Simulation summary

dielectric-dependent r²SCAN hybrid on r²SCAN geometries run on BAs (boron monoarsenide) (F4̄3m), 90° Shockley partials, Burgers vector 1/6⟨112⟩, line along ⟨110⟩, glide plane (111), core structure: glide set, with the single-period reconstruction, dipole array with cores 16 Å apart (remark: not checked against measurements; the cell has little or no gap, so it may not be converged; an electronic state is unsure) finished: total energy per unit length of dislocation line, E_core + Eel + ESF, As/B core average = 1.004 eV/Å
r²SCAN on RPBE geometries run on Fe (elemental iron) (Im3̄m), screw dislocations with b = 1/2⟨111⟩, slip vector 1/2⟨111⟩, line sense along ⟨111⟩, arrayed dipoles with a core-to-core spacing of 22 Å (remark: not checked against measurements) finished: total dislocation energy per unit length, core plus elastic = 0.421 eV/Å
HSE06 on r²SCAN geometries run on GaSb (F-43m), 30° Shockley partial, Burgers vector 1/6⟨112⟩, line along ⟨110⟩, glide plane (111), core structure: Ga core: glide set, with its core atoms paired along the line; Sb core: glide set, unreconstructed, dipole array with cores 21 Å apart (remark: not checked against measurements; the cell has little or no gap, so it may not be converged) finished: total energy per unit length of dislocation line, E_core + Eel + ESF, Ga/Sb core average = 0.376 eV/Å
dielectric-dependent r²SCAN hybrid on r²SCAN geometries run on Si (elemental silicon) (Fd3̄m), intrinsic Frank partial, Burgers vector 1/3⟨111⟩, line along ⟨110⟩, fault plane (111), core structure: 5/7 ring, with every atom fourfold, dipole array with cores 16 Å apart (remark: not checked against measurements) finished: E_core + Eel + ESF per unit length of dislocation = 1.164 eV/Å
DFT-PBEsol run on Al (aluminium) (Fm3̄m), pure-edge Lomer dislocation with b = a/2⟨110⟩, Burgers vector 1/2⟨110⟩, line along ⟨110⟩, glide plane (001), core structure: compact, dipole array with cores 42 Å apart (remark: not checked against measurements) finished: total dislocation energy per unit length, core plus elastic = 0.764 eV/Å, excess volume per unit length, ΔV/L = 10.8 Å³/Å
dielectric-dependent r²SCAN hybrid on r²SCAN geometries run on ZnTe (zinc telluride) (F4̄3m), perfect dislocation with an angle of 60° between Burgers vector and line direction, Burgers vector 1/2⟨110⟩, line along ⟨110⟩, glide plane (111), core structure: glide set, with a 5/7 ring and a single period, dipole array with cores 21 Å apart (remark: not checked against measurements; the cell has little or no gap, so it may not be converged) finished: E/L (core + elastic), Te/Zn core average = 0.798 eV/Å
dielectric-dependent r²SCAN hybrid on r²SCAN geometries run on SiC (carborundum) (F4̄3m), perfect dislocation with an angle of 60° between Burgers vector and line direction, Burgers vector 1/2⟨110⟩, line along ⟨110⟩, glide plane (111), core structure: Si core: glide set, with a 5/7 ring and its core atoms paired along the line; C core: glide set, with a 5/7 ring and a single period, dipole array with cores 15 Å apart (remark: not checked against measurements) finished: E/L (core + elastic), C/Si core average = 2.514 eV/Å
RPBE on PBEsol geometries run on Ru (elemental ruthenium) (P6₃/mmc), edge dislocation of the (0001)⟨11-20⟩ slip system, slip vector 1/3⟨11-20⟩, slip plane (0001), line sense along ⟨1-100⟩, arrayed dipoles with a core-to-core spacing of 23 Å (remark: not checked against measurements) finished: total dislocation energy per unit length, core plus elastic = 1.912 eV/Å
dielectric-dependent r²SCAN hybrid on r²SCAN geometries run on ZnSe (F-43m), Lomer edge dislocation, Burgers vector 1/2⟨110⟩, line along ⟨110⟩, glide plane (001), lowest core structure found, dipole array with cores 19 Å apart (remark: not checked against measurements; the crystal between the cell's cores is strongly sheared) finished: E/L (core + elastic), Se/Zn core average = 1.065 eV/Å
HSE06 on r²SCAN geometries run on BP (boron monophosphide) (F4̄3m), full screw dislocation, Burgers vector 1/2⟨110⟩, line along ⟨110⟩, core structure: glide set, reconstructed with a double period, dipole array with cores 16 Å apart (remark: not checked against measurements) finished: total dislocation energy per unit length, core plus elastic = 1.733 eV/Å
dielectric-dependent r²SCAN hybrid on r²SCAN geometries run on C (carbon) (Fd3̄m), 90° Shockley partials, Burgers vector 1/6⟨112⟩, line along ⟨110⟩, glide plane (111), core structure: glide set, with the double-period reconstruction, dipole array with cores 12 Å apart (remark: not checked against measurements) finished: E_core + Eel + ESF per unit length of dislocation = 2.072 eV/Å
dielectric-dependent r²SCAN hybrid on r²SCAN geometries run on AlSb (aluminium antimonide) (F4̄3m), perfect dislocation with an angle of 60° between Burgers vector and line direction, Burgers vector 1/2⟨110⟩, line along ⟨110⟩, glide plane (111), core structure: glide set, with a 5/7 ring and a single period, dipole array with cores 21 Å apart (remark: not checked against measurements) finished: E/L (core + elastic), Al/Sb core average = 0.844 eV/Å
RPBE on PBEsol geometries run on Ta (Im-3m), 1/2⟨111⟩ screw dislocation, Burgers vector 1/2⟨111⟩, line along ⟨111⟩, dipole array with cores 25 Å apart (remark: not checked against measurements) finished: total dislocation energy per unit length, core plus elastic = 0.579 eV/Å
HSE06 on r²SCAN geometries run on GaP (F-43m), Frank partial of vacancy type, Burgers vector 1/3⟨111⟩, line along ⟨110⟩, fault plane (111), lowest core structure found, dipole array with cores 17 Å apart (remark: not checked against measurements; a split core, whose energy depends on the cell) finished: total energy per unit length of dislocation line, E_core + Eel + ESF, Ga/P core average = 1.023 eV/Å
LAK on r²SCAN geometries run on InAs (indium monoarsenide) (F4̄3m), full screw dislocation, Burgers vector 1/2⟨110⟩, line along ⟨110⟩, core structure: glide set, reconstructed with a double period, dipole array with cores 21 Å apart (remark: not checked against measurements) finished: total dislocation energy per unit length, core plus elastic = 0.644 eV/Å
dielectric-dependent r²SCAN hybrid on r²SCAN geometries run on ZnO (P63mc), threading screw (c-type) dislocation, Burgers vector [0001], line along [0001], lowest core structure found, dipole array with cores 19 Å apart (remark: not checked against measurements; the double 6 ring is named only for its starting structure) finished: total dislocation energy per unit length, core plus elastic = 1.859 eV/Å